Calculated properties

Formula; Space group; System; Theory; Remark; Surface energy [J/m²]
Ca3Mg4La; P4/mmm; (110) surface, 11.1 Å film; PBEsol; -; 0.70
TaW2Mo; P4mm; (110) surface, 6.7 Å film; EAM (force field); -; 2.31
GaAl3AsSb3; P3m1; (11-20) surface, 8.5 Å film; PBEsol; -; 0.51
(010)-oriented Au9Ti surface; #12; film thickness 8.0 Å; HSEsol; doubtful: it includes the strain energy of another functional's geometry; 1.45
Ti2VSi2Ge; Cmmm; (100) surface, 10.6 Å film; optPBE-vdW; doubtful: it includes the strain energy of another functional's geometry; 1.48
(100)-oriented GeNiZr surface; #62; film thickness 13.0 Å; LDA; doubtful: it includes the strain energy of another functional's geometry; 2.46
(001)-oriented PdS8Ti4 surface; #119; film thickness 9.9 Å; HSE06; doubtful: it includes the strain energy of another functional's geometry; 0.32
(110)-oriented AlIr2Mo surface; #123; film thickness 4.0 Å; r²SCAN; -; 2.85
(110)-oriented Au8Ir surface; #139; film thickness 18.2 Å; PET-MAD-S 1.6 (machine-learned potential); -; 1.14
(110)-oriented AuCu3 surface; #47; film thickness 8.6 Å; MS0; doubtful: it includes the strain energy of another functional's geometry; 1.29
(110)-oriented Ge2La3Ni3 surface; #63; film thickness 7.8 Å; PBEsol; -; 1.11
TaMoSi; P-62m; (10-10) surface, 11.9 Å film; HSE06; doubtful: it includes the strain energy of another functional's geometry; 3.05
TiVGe; Pnma; (100) surface, 13.2 Å film; rMS-RPBEl; doubtful: it includes the strain energy of another functional's geometry; 2.77
BaNiSn; P213; (001) surface, 3.4 Å film; r²SCAN; -; 0.80
(101)-oriented CaIrTa surface; #129; film thickness 7.5 Å; vdW-DF-C09; doubtful: it includes the strain energy of another functional's geometry; 1.91
CdHg2S3; Cmc21; (100) surface, 6.2 Å film; HSE06; -; 0.19